Computed values

At the r2SCAN+rVV10 level, antipolar orthorhombic (Pbca) Hf0.5Zr0.5O2 with Ca on 3.12% of the cation sites and Ta on 6.25% of the cation sites (stress-free, one quasi-random Zr15Hf14Ta2CaO64 cell) (remark: not checked against measurements) shows a shortest axis of the pseudocubic unit cell of 5.010 Å, a pseudocubic lattice parameter bpc, with apc ≤ bpc ≤ cpc of 5.067 Å and a largest pseudocubic lattice parameter of 5.238 Å. According to r2SCAN+rVV10, the antipolar Pbca polymorph of Hf₀.₅Zr₀.₅O₂ co-substituted with aluminum (3.12% of metal sites) and gadolinium (3.12% of metal sites) and compensated by oxygen vacancies (1.56% of oxygen sites) (stress-free, one quasi-random Hf15Zr15AlGdO63 cell) (remark: not checked against measurements) has a shortest axis of the pseudocubic unit cell of 5.019 Å, a pseudocubic lattice parameter bpc, with apc ≤ bpc ≤ cpc of 5.076 Å and a largest pseudocubic lattice parameter of 5.235 Å. At the r2SCAN level, Hf₀.₅Zr₀.₅O₂, tetragonal, S.G. P42/nmc, 12.5% of cation sites occupied by Ti (clamped to the polar phase's (111) plane at +2% biaxial strain, in its own lowest orientation, one quasi-random Hf14Zr14Ti4O64 cell) (remark: not checked against measurements; the tetragonal cell is distorted, and is tetragonal only on average) shows a shortest axis of the pseudocubic unit cell of 5.053 Å, a pseudocubic lattice parameter bpc, with apc ≤ bpc ≤ cpc of 5.086 Å and a largest pseudocubic lattice parameter of 5.291 Å. At the r2SCAN+rVV10 level, HfO₂ (polar orthorhombic Pca2₁) doped with In on 6.25% of the cation sublattice and charge-balanced by vacancies on 1.56% of O sites (clamped to the polar phase's (001) plane at +2% biaxial strain, in its own lowest orientation, one quasi-random Hf30In2O63 cell) (remark: not checked against measurements) shows a shortest axis of the pseudocubic unit cell of 4.970 Å, a pseudocubic lattice parameter bpc, with apc ≤ bpc ≤ cpc of 5.129 Å and a largest pseudocubic lattice parameter of 5.337 Å. According to PBEsol, polar orthorhombic (Pca21) ZrO2 with N on 3.12% of the anion sites and compensating vacancies on 1.56% of the O sites (clamped to the polar phase's (111) plane at +2% biaxial strain, in its own lowest orientation, Zr32O61N2 cell) (remark: not checked against measurements) has a shortest axis of the pseudocubic unit cell of 5.100 Å, a pseudocubic lattice parameter bpc, with apc ≤ bpc ≤ cpc of 5.112 Å and a largest pseudocubic lattice parameter of 5.295 Å. At the r2SCAN level, Hf₀.₅Zr₀.₅O₂ (polar orthorhombic Pca2₁) doped with La on 12.5% of the cation sublattice and charge-balanced by vacancies on 3.12% of O sites (clamped to the polar phase's (001) plane at +2% biaxial strain, in its own lowest orientation, one quasi-random Hf14Zr14La4O62 cell) (remark: not checked against measurements; the best-oriented polar phase is strongly distorted) shows a shortest axis of the pseudocubic unit cell of 5.075 Å, a pseudocubic lattice parameter bpc, with apc ≤ bpc ≤ cpc of 5.228 Å and a largest pseudocubic lattice parameter of 5.414 Å. According to r2SCAN+rVV10, Ti-substituted Pbca Hf₀.₂₅Zr₀.₇₅O₂ (antipolar orthorhombic), Ti/(all cations) = 6.25% (stress-free, one quasi-random Zr23Hf7Ti2O64 cell) (remark: not checked against measurements) has a shortest axis of the pseudocubic unit cell of 5.002 Å, a pseudocubic lattice parameter bpc, with apc ≤ bpc ≤ cpc of 5.060 Å and a largest pseudocubic lattice parameter of 5.233 Å. At the PBEsol level, (Y, P) co-doped monoclinic HfO₂ (P21/c) with 6.25% Y and 6.25% P on the cation sites (stress-free, one quasi-random Hf28Y2P2O64 cell) (remark: not checked against measurements) shows a shortest axis of the pseudocubic unit cell of 5.147 Å, a pseudocubic lattice parameter bpc, with apc ≤ bpc ≤ cpc of 5.155 Å and a largest pseudocubic lattice parameter of 5.346 Å. At the PBEsol level, tetragonal (P42/nmc) ZrO2 with Nd on 6.25% of the cation sites and compensating vacancies on 1.56% of the O sites (clamped to the polar phase's (001) plane at -2% biaxial strain, in its own lowest orientation, one quasi-random Zr30Nd2O63 cell) (remark: not checked against measurements) shows a shortest axis of the pseudocubic unit cell of 4.972 Å, a pseudocubic lattice parameter bpc, with apc ≤ bpc ≤ cpc of 5.173 Å and a largest pseudocubic lattice parameter of 5.188 Å. According to r2SCAN+rVV10, ZrO₂ (polar orthorhombic Pca2₁) doped with La on 6.25% of the cation sublattice and charge-balanced by vacancies on 1.56% of O sites (clamped to the polar phase's (001) plane at -1% biaxial strain, in its own lowest orientation, one quasi-random Zr30La2O63 cell) (remark: not checked against measurements) has a shortest axis of the pseudocubic unit cell of 5.036 Å, a pseudocubic lattice parameter bpc, with apc ≤ bpc ≤ cpc of 5.164 Å and a largest pseudocubic lattice parameter of 5.247 Å. At the LDA level, erbium-doped HfO₂, antipolar orthorhombic phase (Pbca), 6.25% of cation sites doped, 1.56% of oxygen sites vacant as compensation (clamped to the polar phase's (111) plane at -2% biaxial strain, in its own lowest orientation, one quasi-random Hf30Er2O63 cell) (remark: not checked against measurements) shows a shortest axis of the pseudocubic unit cell of 4.950 Å, a pseudocubic lattice parameter bpc, with apc ≤ bpc ≤ cpc of 4.988 Å and a largest pseudocubic lattice parameter of 5.138 Å. According to PBEsol, antipolar orthorhombic (Pbca) HfO2 with Ce on 6.25% of the cation sites (clamped to the polar phase's (001) plane at +1% biaxial strain, in its own lowest orientation, one quasi-random Hf30Ce2O64 cell) (remark: not checked against measurements) has a shortest axis of the pseudocubic unit cell of 4.985 Å, a pseudocubic lattice parameter bpc, with apc ≤ bpc ≤ cpc of 5.096 Å and a largest pseudocubic lattice parameter of 5.300 Å. At the HSE06 level, t-HfO₂ (P42/nmc) co-doped on the anion sublattice with 3.12% N and 3.12% H (stress-free, Hf32O60N2H2 cell) (remark: not checked against measurements; the tetragonal cell is distorted, and is tetragonal only on average) shows a shortest axis of the pseudocubic unit cell of 5.065 Å, a pseudocubic lattice parameter bpc, with apc ≤ bpc ≤ cpc of 5.077 Å and a largest pseudocubic lattice parameter of 5.198 Å. At the r2SCAN level, the non-polar Pbcn phase of HfO₂ with 3.12% of the cations replaced by Al and 3.12% by V (stress-free, one quasi-random Hf30AlVO64 cell) (remark: not checked against measurements) shows a shortest axis of the pseudocubic unit cell of 4.879 Å, a pseudocubic lattice parameter bpc, with apc ≤ bpc ≤ cpc of 5.187 Å and a largest pseudocubic lattice parameter of 5.713 Å. At the r2SCAN level, polar orthorhombic (Pca21) HfO2 with Be on 3.12% of the cation sites and compensating vacancies on 1.56% of the O sites (clamped to the polar phase's (001) plane at +2% biaxial strain, in its own lowest orientation, one quasi-random Hf31BeO63 cell) (remark: not checked against measurements) shows a shortest axis of the pseudocubic unit cell of 4.985 Å, a pseudocubic lattice parameter bpc, with apc ≤ bpc ≤ cpc of 5.146 Å and a largest pseudocubic lattice parameter of 5.353 Å. According to r2SCAN, praseodymium-doped ZrO₂, antipolar orthorhombic phase (Pbca), 6.25% of cation sites doped, 1.56% of oxygen sites vacant as compensation (stress-free, one quasi-random Zr30Pr2O63 cell) (remark: not checked against measurements) has a shortest axis of the pseudocubic unit cell of 5.073 Å, a pseudocubic lattice parameter bpc, with apc ≤ bpc ≤ cpc of 5.139 Å and a largest pseudocubic lattice parameter of 5.294 Å. According to r2SCAN, ZrO₂ (polar orthorhombic Pca2₁) doped with Lu on 6.25% of the cation sublattice and charge-balanced by vacancies on 1.56% of O sites (clamped to the polar phase's (111) plane at -2% biaxial strain, in its own lowest orientation, one quasi-random Zr30Lu2O63 cell) (remark: not checked against measurements) has a shortest axis of the pseudocubic unit cell of 5.057 Å, a pseudocubic lattice parameter bpc, with apc ≤ bpc ≤ cpc of 5.090 Å and a largest pseudocubic lattice parameter of 5.240 Å. According to PBEsol, m-ZrO₂ in P21/c with S replacing anions on 1.56% of anion sites (stress-free, Zr32O63S cell) (remark: not checked against measurements) has a shortest axis of the pseudocubic unit cell of 5.129 Å, a pseudocubic lattice parameter bpc, with apc ≤ bpc ≤ cpc of 5.248 Å and a largest pseudocubic lattice parameter of 5.262 Å. At the r2SCAN+rVV10 level, non-polar orthorhombic (Pbcn) HfO2 with N on 1.56% of the anion sites and F on 1.56% of the anion sites (stress-free, Hf32O62NF cell) (remark: not checked against measurements) shows a shortest axis of the pseudocubic unit cell of 4.906 Å, a pseudocubic lattice parameter bpc, with apc ≤ bpc ≤ cpc of 5.208 Å and a largest pseudocubic lattice parameter of 5.713 Å. According to PBEsol, Hf₀.₇₅Zr₀.₂₅O₂ in the tetragonal P42/nmc structure with Mg replacing 6.25% of the cations, charge-balanced by vacancies on 3.12% of the O sites (stress-free, one quasi-random Hf23Zr7Mg2O62 cell) (remark: not checked against measurements; the tetragonal cell is distorted, and is tetragonal only on average) has a shortest axis of the pseudocubic unit cell of 5.066 Å, a pseudocubic lattice parameter bpc, with apc ≤ bpc ≤ cpc of 5.066 Å and a largest pseudocubic lattice parameter of 5.135 Å. According to r2SCAN+rVV10, strontium-doped HfO₂, antipolar orthorhombic phase (Pbca), 6.25% of cation sites doped, 3.12% of oxygen sites vacant as compensation (clamped to the polar phase's (001) plane at 0% biaxial strain, in its own lowest orientation, one quasi-random Hf30Sr2O62 cell) (remark: not checked against measurements) has a shortest axis of the pseudocubic unit cell of 5.021 Å, a pseudocubic lattice parameter bpc, with apc ≤ bpc ≤ cpc of 5.114 Å and a largest pseudocubic lattice parameter of 5.258 Å. At the r2SCAN level, yttrium-doped HfO₂, antipolar orthorhombic phase (Pbca), 12.5% of cation sites doped, 3.12% of oxygen sites vacant as compensation (clamped to the polar phase's (111) plane at +2% biaxial strain, in its own lowest orientation, one quasi-random Hf28Y4O62 cell) (remark: not checked against measurements) shows a shortest axis of the pseudocubic unit cell of 5.105 Å, a pseudocubic lattice parameter bpc, with apc ≤ bpc ≤ cpc of 5.163 Å and a largest pseudocubic lattice parameter of 5.271 Å. According to r2SCAN, charge-compensated Pr-doped HfO₂, space group Pbcn (No. 60), 12.5% cation-site doping, 3.12% of O sites vacant (stress-free, one quasi-random Hf28Pr4O62 cell) (remark: not checked against measurements) has a shortest axis of the pseudocubic unit cell of 5.034 Å, a pseudocubic lattice parameter bpc, with apc ≤ bpc ≤ cpc of 5.224 Å and a largest pseudocubic lattice parameter of 5.631 Å. At the LDA level, (Si, Ce) co-doped monoclinic Hf₀.₅Zr₀.₅O₂ (P21/c) with 3.12% Si and 3.12% Ce on the cation sites (stress-free, one quasi-random Hf15Zr15SiCeO64 cell) (remark: not checked against measurements) shows a shortest axis of the pseudocubic unit cell of 5.094 Å, a pseudocubic lattice parameter bpc, with apc ≤ bpc ≤ cpc of 5.137 Å and a largest pseudocubic lattice parameter of 5.275 Å.